Calculations on BaSr2MgSi2O8 [P-3m1, no. 164] with rigid-ion Morse (force field) yield a volume of 14 Å³ per atom.